Relaxed structures from a DFT study of W on In's site in InP (F-43m)

They can include metastable forms and reference structures, such as a clean host or a free molecule. Learned potentials proposed many of the starting structures, and made any amorphous part.

A periodic cell (In107P108W, net moment 1 μB), relaxed in HSE06:
216
Lattice="0 0 17.7201 0 17.7203 0 -17.7203 0 0" pbc="T T T"
In -11.813 0 0
In -5.907 0 0
W 0.001 -0.001 0.002
In -2.929 2.929 0.015
In -8.86 2.952 0
In -11.827 5.893 0.001
In -5.893 5.893 -0.001
In 0 5.907 0
In -14.768 8.86 0
In -8.86 8.86 0
In -2.952 8.86 0
In -11.827 11.827 -0.001
In -5.893 11.827 0.001
In 0 11.813 0
In -14.791 14.791 0.014
In -8.86 14.768 0
P -16.345 1.372 1.369
P -1.372 16.346 1.369
P -10.337 1.476 1.477
P -4.431 1.474 1.477
P -13.314 4.407 1.473
P -7.382 4.428 1.475
P -1.474 4.431 1.477
P -16.244 7.384 1.477
P -10.343 7.377 1.473
P -4.428 7.382 1.475
P -13.292 10.338 1.475
P -7.377 10.343 1.473
P -1.476 10.337 1.477
P -16.246 13.289 1.477
P -10.338 13.292 1.475
P -4.407 13.314 1.473
P -13.289 16.246 1.477
P -7.384 16.244 1.477
In -14.792 0.001 2.928
In -2.927 -0.001 2.927
In -17.718 2.927 2.927
In -0.001 14.792 2.928
In -8.86 0 2.954
In -11.82 2.948 2.952
In -5.905 2.953 2.953
In -14.773 5.901 2.952
In -8.861 5.906 2.951
In -2.953 5.905 2.953
In -11.815 8.859 2.951
In -5.906 8.861 2.951
In 0 8.86 2.954
In -14.767 11.815 2.953
In -8.859 11.815 2.951
In -2.948 11.82 2.952
In -11.815 14.767 2.953
In -5.901 14.773 2.952
P -13.308 1.472 4.416
P -7.382 1.476 4.429
P -1.476 1.476 4.429
P -16.249 4.412 4.415
P -10.34 4.427 4.426
P -4.43 4.43 4.429
P -13.293 7.38 4.426
P -7.384 7.384 4.428
P -1.476 7.382 4.429
P -16.244 10.338 4.429
P -10.337 10.337 4.428
P -4.427 10.34 4.426
P -13.29 13.29 4.429
P -7.38 13.293 4.426
P -1.472 13.308 4.416
P -16.244 16.244 4.429
P -10.338 16.244 4.429
P -4.411 16.249 4.415
In -11.824 0 5.899
In -5.896 0 5.898
In 0 0 5.904
In -14.769 2.951 5.906
In -8.862 2.952 5.905
In -2.952 2.952 5.903
In -11.815 5.906 5.905
In -5.907 5.907 5.906
In 0 5.896 5.898
In -14.769 8.859 5.905
In -8.86 8.86 5.906
In -2.952 8.862 5.905
In -11.814 11.813 5.906
In -5.906 11.815 5.905
In 0 11.824 5.899
In -14.768 14.768 5.903
In -8.859 14.769 5.905
In -2.951 14.769 5.906
P -16.244 1.476 7.383
P -10.341 1.474 7.379
P -4.428 1.477 7.383
P -13.292 4.429 7.382
P -7.384 4.429 7.383
P -1.477 4.428 7.383
P -16.246 7.379 7.379
P -10.337 7.383 7.382
P -4.429 7.384 7.383
P -13.291 10.336 7.383
P -7.383 10.337 7.382
P -1.474 10.341 7.379
P -16.243 13.292 7.382
P -10.336 13.291 7.383
P -4.429 13.292 7.382
P -13.292 16.243 7.382
P -7.379 16.246 7.379
P -1.476 16.244 7.383
In -14.768 0 8.86
In -8.86 0 8.86
In -2.952 0 8.86
In -11.814 2.952 8.86
In -5.906 2.952 8.86
In 0 2.952 8.86
In -14.769 5.906 8.86
In -8.86 5.906 8.86
In -2.952 5.906 8.86
In -11.814 8.86 8.86
In -5.906 8.86 8.86
In 0 8.86 8.86
In -14.768 11.814 8.86
In -8.86 11.814 8.86
In -2.952 11.814 8.86
In -11.814 14.768 8.86
In -5.906 14.768 8.86
In 0 14.768 8.86
P -13.292 1.477 10.338
P -7.379 1.474 10.341
P -1.476 1.476 10.337
P -16.244 4.428 10.338
P -10.336 4.429 10.337
P -4.428 4.428 10.338
P -13.291 7.384 10.337
P -7.383 7.383 10.338
P -1.474 7.379 10.341
P -16.246 10.342 10.341
P -10.337 10.337 10.338
P -4.429 10.336 10.337
P -13.292 13.292 10.338
P -7.384 13.291 10.337
P -1.477 13.292 10.338
P -16.244 16.244 10.337
P -10.342 16.246 10.341
P -4.428 16.244 10.338
In -11.824 0 11.822
In -5.896 0 11.822
In 0 0 11.816
In -14.768 2.952 11.817
In -8.859 2.952 11.815
In -2.951 2.951 11.815
In -11.813 5.907 11.814
In -5.906 5.906 11.815
In 0 5.896 11.822
In -14.769 8.862 11.815
In -8.86 8.86 11.814
In -2.952 8.859 11.815
In -11.815 11.815 11.815
In -5.907 11.813 11.814
In 0 11.824 11.822
In -14.769 14.769 11.814
In -8.862 14.769 11.815
In -2.952 14.768 11.817
P -16.244 1.476 13.291
P -10.339 1.476 13.291
P -4.411 1.472 13.305
P -13.29 4.43 13.291
P -7.38 4.427 13.294
P -1.472 4.411 13.305
P -16.244 7.382 13.291
P -10.337 7.384 13.293
P -4.427 7.38 13.294
P -13.293 10.34 13.294
P -7.384 10.337 13.293
P -1.476 10.339 13.291
P -16.249 13.309 13.304
P -10.34 13.293 13.294
P -4.43 13.29 13.291
P -13.309 16.249 13.304
P -7.382 16.244 13.291
P -1.476 16.244 13.291
In -14.793 -0.001 14.794
In -8.86 0 14.767
In -2.927 0 14.793
In -5.9 2.948 14.768
In -0.001 2.927 14.793
In -11.815 2.953 14.767
In -14.767 5.906 14.767
In -8.859 5.906 14.769
In -2.948 5.9 14.768
In -11.815 8.861 14.769
In -5.906 8.859 14.769
In 0 8.86 14.767
In -14.773 11.82 14.768
In -8.861 11.815 14.769
In -2.953 11.815 14.767
In -11.82 14.773 14.768
In -5.906 14.767 14.767
In 0.002 14.793 14.794
P -13.288 1.474 16.243
P -7.384 1.476 16.243
P -16.246 4.432 16.243
P -10.338 4.429 16.245
P -4.406 4.406 16.247
P -13.292 7.382 16.245
P -7.377 7.377 16.248
P -1.476 7.384 16.243
P -16.244 10.337 16.243
P -10.343 10.343 16.248
P -4.429 10.338 16.245
P -13.314 13.314 16.247
P -7.382 13.292 16.245
P -1.474 13.288 16.243
P -10.337 16.244 16.243
P -4.432 16.246 16.243
P -1.372 1.372 16.351
P -16.348 16.348 16.351
In -14.791 2.929 17.705
In -2.929 14.791 17.705

A periodic cell (In107P108W, charge +1, net moment 2 μB), relaxed in HSE06:
216
Lattice="0 0 17.7201 0 17.7203 0 -17.7203 0 0" pbc="T T T"
In -11.801 0 0
In -5.919 0 0
In -2.943 2.943 0.026
In -8.86 2.955 0
In -11.823 5.897 -0.002
In -5.896 5.896 0.001
In 0 5.919 0
In -14.765 8.86 0
In -8.86 8.86 0
In -2.955 8.86 0
In -11.823 11.823 0.002
In -5.897 11.824 -0.002
In 0 11.801 0
In -14.776 14.777 0.025
In -8.86 14.765 0
W -17.717 17.717 0.003
P -16.344 1.377 1.376
P -1.377 16.344 1.376
P -10.334 1.477 1.477
P -4.437 1.475 1.474
P -13.312 4.409 1.474
P -7.383 4.429 1.475
P -1.475 4.437 1.474
P -16.243 7.386 1.477
P -10.343 7.377 1.474
P -4.429 7.383 1.475
P -13.291 10.338 1.476
P -7.377 10.343 1.474
P -1.477 10.334 1.477
P -16.246 13.283 1.474
P -10.338 13.291 1.476
P -4.409 13.312 1.474
P -13.283 16.246 1.475
P -7.386 16.243 1.477
In -2.944 0.027 2.944
In -11.815 2.95 2.95
In -0.027 2.944 2.943
In -14.77 5.906 2.95
In -2.95 11.815 2.95
In -17.695 14.776 2.944
In -5.906 14.77 2.95
In -14.776 17.695 2.944
In -8.86 0 2.955
In -5.912 2.959 2.958
In -8.861 5.907 2.952
In -2.959 5.912 2.958
In -11.813 8.859 2.953
In -5.907 8.861 2.952
In 0 8.86 2.955
In -14.762 11.809 2.958
In -8.859 11.813 2.953
In -11.809 14.762 2.958
P -13.311 1.474 4.409
P -7.383 1.475 4.429
P -1.474 1.474 4.437
P -16.246 4.409 4.408
P -10.34 4.427 4.427
P -4.431 4.431 4.43
P -13.293 7.38 4.427
P -7.384 7.384 4.428
P -1.475 7.383 4.429
P -16.245 10.338 4.429
P -10.336 10.336 4.428
P -4.427 10.341 4.427
P -13.289 13.29 4.431
P -7.38 13.293 4.427
P -1.474 13.311 4.409
P -16.246 16.246 4.437
P -10.338 16.245 4.429
P -4.409 16.246 4.408
In -11.823 -0.002 5.897
In -5.897 0.002 5.897
In 0 0 5.919
In -14.77 2.95 5.905
In -8.862 2.952 5.907
In -2.959 2.959 5.911
In -11.814 5.906 5.906
In -5.909 5.909 5.909
In -0.002 5.897 5.897
In -14.768 8.859 5.907
In -8.86 8.86 5.907
In -2.952 8.862 5.907
In -17.719 11.823 5.897
In -11.811 11.811 5.909
In -5.906 11.814 5.906
In -14.762 14.762 5.911
In -8.859 14.768 5.907
In -2.95 14.77 5.905
P -16.243 1.477 7.386
P -10.343 1.473 7.377
P -4.429 1.476 7.382
P -13.293 4.427 7.38
P -7.384 4.428 7.384
P -1.475 4.429 7.382
P -16.247 7.377 7.377
P -10.338 7.383 7.382
P -4.428 7.384 7.384
P -13.292 10.336 7.384
P -7.383 10.338 7.382
P -1.473 10.343 7.377
P -16.245 13.291 7.382
P -10.336 13.292 7.384
P -4.427 13.293 7.38
P -13.291 16.245 7.382
P -7.377 16.247 7.377
P -1.477 16.243 7.386
In -14.765 0 8.86
In -8.86 0 8.86
In -2.955 0 8.86
In -11.813 2.952 8.858
In -5.907 2.953 8.861
In 0 2.955 8.86
In -14.768 5.907 8.859
In -8.86 5.907 8.86
In -2.952 5.907 8.861
In -11.813 8.86 8.86
In -5.907 8.86 8.86
In 0 8.86 8.86
In -14.768 11.813 8.861
In -8.86 11.813 8.86
In -2.952 11.813 8.858
In -11.813 14.768 8.861
In -5.907 14.768 8.859
In 0 14.765 8.86
P -13.291 1.475 10.338
P -7.377 1.473 10.343
P -1.477 1.477 10.334
P -16.245 4.429 10.337
P -10.337 4.428 10.336
P -4.427 4.427 10.34
P -13.292 7.384 10.336
P -7.383 7.383 10.337
P -1.473 7.377 10.343
P -16.247 10.343 10.343
P -10.338 10.338 10.338
P -4.428 10.337 10.336
P -13.293 13.293 10.34
P -7.384 13.292 10.336
P -1.475 13.291 10.338
P -16.243 16.243 10.334
P -10.343 16.247 10.343
P -4.429 16.245 10.337
In -11.823 0.002 11.823
In -5.896 -0.001 11.824
In 0 0 11.801
In -14.762 2.959 11.808
In -8.859 2.953 11.813
In -2.95 2.95 11.815
In -11.811 5.909 11.811
In -5.906 5.906 11.814
In 0.002 5.896 11.824
In -14.768 8.861 11.813
In -8.86 8.86 11.813
In -2.952 8.859 11.813
In -11.814 11.814 11.814
In -5.909 11.811 11.811
In -0.002 11.824 11.823
In -14.77 14.77 11.814
In -8.861 14.768 11.813
In -2.959 14.762 11.808
P -16.246 1.475 13.283
P -10.338 1.476 13.291
P -4.408 1.474 13.312
P -13.29 4.431 13.289
P -7.38 4.427 13.293
P -1.474 4.408 13.312
P -16.245 7.383 13.291
P -10.337 7.384 13.292
P -4.427 7.38 13.293
P -13.293 10.341 13.293
P -7.384 10.337 13.292
P -1.475 10.338 13.291
P -16.246 13.312 13.311
P -10.34 13.293 13.293
P -4.431 13.29 13.289
P -13.312 16.246 13.311
P -7.383 16.245 13.291
P -1.475 16.246 13.283
In -14.777 0.027 14.776
In -8.86 0 14.765
In -17.694 2.943 14.777
In -11.809 2.959 14.761
In -5.905 2.95 14.77
In -14.762 5.912 14.761
In -8.859 5.907 14.767
In -2.95 5.905 14.77
In -11.813 8.862 14.768
In -5.907 8.859 14.767
In 0 8.86 14.765
In -14.77 11.815 14.77
In -8.862 11.813 14.767
In -2.959 11.809 14.761
In -11.815 14.77 14.77
In -5.912 14.762 14.761
In -0.027 14.777 14.776
In -2.943 17.694 14.777
P -13.283 1.474 16.246
P -7.386 1.477 16.243
P -16.246 4.437 16.245
P -10.338 4.429 16.244
P -4.408 4.408 16.246
P -13.291 7.383 16.245
P -7.377 7.377 16.247
P -1.477 7.386 16.243
P -16.243 10.334 16.243
P -10.343 10.343 16.247
P -4.429 10.338 16.244
P -13.311 13.312 16.246
P -7.383 13.291 16.245
P -1.474 13.283 16.246
P -10.334 16.243 16.243
P -4.437 16.246 16.245
P -1.372 1.372 16.348
P -16.344 16.344 16.342
In -14.777 2.944 17.693
In -2.944 14.777 17.693

A periodic cell (In107P108W, net moment 1 μB), relaxed in HSE06:
216
Lattice="0 0 17.7201 0 17.7203 0 -17.7203 0 0" pbc="T T T"
In -11.813 0 0
In -5.907 0 0
W 0.001 -0.001 0.002
In -2.929 2.929 0.014
In -8.86 2.952 0
In -11.827 5.893 0.001
In -5.894 5.894 -0.001
In 0 5.907 0
In -14.768 8.86 0
In -8.86 8.86 0
In -2.952 8.86 0
In -11.827 11.827 -0.001
In -5.893 11.827 0.001
In 0 11.813 0
In -14.792 14.792 0.014
In -8.86 14.768 0
P -16.346 1.372 1.369
P -1.372 16.346 1.369
P -10.337 1.476 1.477
P -4.431 1.474 1.477
P -13.314 4.407 1.473
P -7.382 4.429 1.475
P -1.474 4.431 1.477
P -16.244 7.384 1.477
P -10.343 7.377 1.473
P -4.428 7.382 1.475
P -13.292 10.338 1.476
P -7.377 10.344 1.473
P -1.476 10.337 1.477
P -16.246 13.289 1.477
P -10.338 13.292 1.475
P -4.406 13.314 1.473
P -13.289 16.247 1.477
P -7.384 16.244 1.477
In -14.792 0.001 2.928
In -2.927 -0.001 2.926
In 0.001 2.926 2.926
In -0.002 14.792 2.928
In -8.86 0 2.953
In -11.82 2.948 2.952
In -5.905 2.953 2.953
In -14.773 5.901 2.952
In -8.861 5.906 2.951
In -2.953 5.905 2.953
In -11.815 8.86 2.951
In -5.906 8.861 2.951
In 0 8.86 2.953
In -14.767 11.815 2.953
In -8.859 11.815 2.951
In -2.948 11.82 2.952
In -11.815 14.767 2.953
In -5.901 14.773 2.952
P -13.309 1.473 4.416
P -7.382 1.476 4.429
P -1.476 1.476 4.429
P -16.249 4.411 4.415
P -10.34 4.427 4.426
P -4.43 4.43 4.429
P -13.293 7.38 4.426
P -7.384 7.384 4.428
P -1.476 7.382 4.429
P -16.245 10.338 4.429
P -10.337 10.337 4.427
P -4.427 10.341 4.426
P -13.29 13.291 4.429
P -7.38 13.293 4.426
P -1.472 13.309 4.416
P -16.245 16.245 4.429
P -10.338 16.245 4.429
P -4.411 16.249 4.415
In -11.824 0 5.899
In -5.896 0 5.898
In 0 0 5.904
In -14.77 2.952 5.906
In -8.862 2.952 5.905
In -2.952 2.952 5.903
In -11.815 5.906 5.905
In -5.907 5.907 5.906
In 0 5.896 5.898
In -14.769 8.859 5.905
In -8.86 8.86 5.905
In -2.952 8.862 5.905
In -11.814 11.814 5.906
In -5.906 11.815 5.905
In 0 11.824 5.899
In -14.769 14.769 5.903
In -8.859 14.769 5.905
In -2.951 14.77 5.906
P -16.245 1.476 7.384
P -10.341 1.474 7.379
P -4.428 1.477 7.382
P -13.292 4.429 7.382
P -7.384 4.429 7.383
P -1.477 4.428 7.382
P -16.246 7.379 7.379
P -10.337 7.383 7.382
P -4.429 7.384 7.383
P -13.291 10.336 7.382
P -7.383 10.338 7.382
P -1.474 10.341 7.379
P -16.243 13.293 7.382
P -10.336 13.291 7.382
P -4.429 13.292 7.382
P -13.292 16.244 7.382
P -7.379 16.246 7.379
P -1.476 16.245 7.384
In -14.768 0 8.86
In -8.86 0 8.86
In -2.952 0 8.86
In -11.814 2.952 8.86
In -5.907 2.952 8.86
In 0 2.952 8.86
In -14.768 5.906 8.86
In -8.86 5.907 8.86
In -2.952 5.907 8.86
In -11.814 8.86 8.86
In -5.906 8.86 8.86
In 0 8.86 8.86
In -14.769 11.814 8.86
In -8.86 11.814 8.86
In -2.952 11.814 8.86
In -11.814 14.769 8.86
In -5.906 14.769 8.86
In 0 14.768 8.86
P -13.292 1.477 10.337
P -7.379 1.474 10.341
P -1.476 1.476 10.337
P -16.244 4.428 10.338
P -10.336 4.429 10.337
P -4.429 4.429 10.338
P -13.291 7.384 10.337
P -7.383 7.383 10.338
P -1.474 7.379 10.341
P -16.246 10.342 10.341
P -10.338 10.338 10.338
P -4.429 10.336 10.337
P -13.292 13.292 10.338
P -7.384 13.291 10.337
P -1.477 13.292 10.338
P -16.244 16.245 10.337
P -10.342 16.246 10.341
P -4.428 16.244 10.338
In -11.824 0 11.822
In -5.896 0 11.822
In 0 0 11.816
In -14.768 2.953 11.817
In -8.859 2.952 11.815
In -2.951 2.951 11.815
In -11.813 5.907 11.814
In -5.906 5.906 11.815
In 0 5.896 11.822
In -14.769 8.862 11.815
In -8.86 8.86 11.814
In -2.952 8.859 11.815
In -11.815 11.815 11.815
In -5.907 11.813 11.814
In 0 11.824 11.822
In -14.769 14.769 11.814
In -8.862 14.769 11.815
In -2.952 14.768 11.817
P -16.244 1.476 13.291
P -10.339 1.476 13.291
P -4.411 1.472 13.305
P -13.29 4.43 13.29
P -7.38 4.427 13.294
P -1.472 4.411 13.305
P -16.244 7.382 13.291
P -10.337 7.384 13.293
P -4.427 7.38 13.294
P -13.293 10.341 13.294
P -7.384 10.337 13.293
P -1.476 10.339 13.291
P -16.249 13.309 13.304
P -10.34 13.293 13.294
P -4.43 13.29 13.291
P -13.309 16.249 13.304
P -7.382 16.245 13.291
P -1.476 16.244 13.291
In -14.793 -0.001 14.793
In -8.86 0 14.767
In -2.927 0 14.793
In -5.901 2.948 14.768
In 0 2.927 14.793
In -11.815 2.954 14.767
In -14.767 5.906 14.767
In -8.859 5.906 14.77
In -2.948 5.901 14.768
In -11.815 8.862 14.77
In -5.906 8.859 14.77
In 0 8.86 14.767
In -14.773 11.82 14.768
In -8.861 11.815 14.769
In -2.953 11.815 14.767
In -11.82 14.773 14.768
In -5.906 14.767 14.767
In 0.001 14.793 14.793
P -13.288 1.474 16.243
P -7.384 1.476 16.243
P -16.246 4.432 16.243
P -10.338 4.429 16.245
P -4.407 4.407 16.247
P -13.292 7.382 16.245
P -7.377 7.378 16.248
P -1.476 7.384 16.243
P -16.244 10.337 16.243
P -10.343 10.343 16.248
P -4.429 10.338 16.245
P -13.314 13.314 16.247
P -7.382 13.292 16.245
P -1.474 13.289 16.243
P -10.337 16.244 16.243
P -4.432 16.247 16.243
P -1.373 1.373 16.351
P -16.348 16.348 16.35
In -14.791 2.929 17.705
In -2.929 14.791 17.705
